Calculated properties

With r²SCAN+U, we obtain for LiMn2P3O10 in P21/m an effective electron mass along c* of 0.48 mₑ, a me*[010] of 0.53 mₑ and an electron effective mass along [100] of 0.55 mₑ. Calculations on cubic IrPaK2O6 in Fm-3m with r2SCAN meta-GGA yield a largest on-site spin moment (sphere-integrated) of 0.75 μ_B. With r2SCAN meta-GGA, we obtain for the Mössbauer hyperfine parameters of 119Sn in tetragonal SnIr5Mg2Si2 in P4/mbm a Sn isomer shift relative to CaSnO3 or SnO2 of 1.28 mm/s, a Sn quadrupole splitting of -0.32 mm/s, a Vzz at the Sn nucleus of 3.89 ×10²¹ V/m² and an EFG asymmetry parameter η at the Sn site of 0.00. With r2SCAN meta-GGA, we obtain for SrPdCuAs2 in P4/nmm an E_form of -0.70 eV/atom. Calculations on trigonal Ce2GeAt2 in P-3m1 with r²SCAN+rVV10 yield a mean net atomic charge of Ce from Bader analysis of 1.57 e, a mean net atomic charge of Ge from Bader analysis of -1.88 e and a mean net atomic charge of At from Bader analysis of -0.64 e. With r2SCAN meta-GGA, we obtain for YTaRu2 in P4/mmm a density of electronic states at εF of 0.35 per eV per atom. Calculations on C10H10Li2O8S2 in P21/c with r²SCAN+rVV10 yield a number of electrons in occupied 1s states per H atom of 0.6, a hydrogen 1s band centre (filled states only, valence band top at zero) of -6.11 eV, a number of electrons in occupied 2p states per C atom of 2.9, a carbon 2p band centre (filled states only, valence band top at zero) of -4.65 eV, a number of electrons in occupied 2p states per O atom of 5.0 and an oxygen 2p band centre (filled states only, valence band top at zero) of -3.79 eV. Calculations on tetragonal Sn4Cu9Ca in I4/mcm with r2SCAN meta-GGA yield a DOS(EF) (with SOC) of 0.19 per eV per atom.